DFT-r2SCAN predicts that CaCu2Si (P63/mmc) has a lattice constant a of 4.070 Å, a lattice constant c of 9.897 Å, a density of 4.568 g/cm³, a mean distance to the nearest neighbour of 2.518 Å and a shortest distance between two atoms of 2.389 Å. DFT-PBEsol gives the (11-20) face of Ti4BiN2S (P-6m2, hexagonal) (6.4 Å film) a work function of 3.8 eV. DFT-PBEsol gives the point defect Li_Ag in Pd5Au4Ag2 (P-1, triclinic) (1 in 6) a substitution energy of -1.0 eV. DFT-HSE06 predicts that the point defect Ag_Li^{0} in LiSr2AgO4 (P4/mmm, tetragonal) (32-atom cell) (remark: doubtful: the run may have ended in a false, metastable or unconverged electronic or spin state) has a calculated gap between filled and empty levels of 0.000 eV, a net spin moment of the cell of 0.000 μB and a largest spin moment on one atom of 0.192 μB. DFT-r2SCAN gives the point defect P_Sb^{0} (site 1 of 3) in Ga6PAs2Sb3 (Cm, monoclinic) (36-atom cell) a mean outward shift of the defect site's first shell of neighbours of -0.192 Å and a largest shift of a host atom of 0.201 Å. DFT-r2SCAN gives the point defect Ir_Co (next to 12 Co) in Co7Ni (Fm-3m, cubic) (1.79% Ir) a lattice constant a of 7.024 Å, a mean distance from the doped site to its 12 nearest neighbours of 2.532 Å and a change in volume per atom of 0.716 %. DFT-PBEsol predicts that the point defect V_Nb^{0} (site 4 of 4) in Ta2Nb4As3P3 (Cm, monoclinic) (36-atom cell) has a density of states within about 0.4 eV of the Fermi level of 0.407 states/eV per atom. r2SCAN+rVV10 gives the (010) face of NaMn3O6 (C2/m, monoclinic) (8.4 Å film) (remark: doubtful: it includes the strain energy of another functional's geometry) a surface energy of 1.1 J/m². r2SCAN+D3(BJ) predicts that ScSbSe3 (Cm, monoclinic) has a volume of 25 Å³ per atom. vdW-DF predicts that the point defect V_Rh^{0} (next to 10 Rh and 2 Ru) in Ru5Rh7 (P2/m, monoclinic) (24-atom cell, Ru-rich) (remark: doubtful: it includes the strain energy of another functional's geometry) has a formation energy of 1.4 eV. vdW-DF-cx predicts that a neutral N vacancy (next to 6 Zr) in Zr2VCN2 (P3m1) (24-atom cell) has a density of states within about 0.4 eV of the Fermi level of 0.462 states/eV per atom, a spin polarisation near the Fermi level of 0.88 %, a net spin moment of the cell of 0.234 μB and a largest spin moment on one atom of 0.517 μB. DFT-r2SCAN predicts that MgSc3Ni2 (P4/mmm, tetragonal) has a lattice constant a of 3.167 Å, a lattice constant c of 10.92 Å, a density of 4.192 g/cm³, a mean distance to the nearest neighbour of 2.781 Å and a shortest distance between two atoms of 2.692 Å.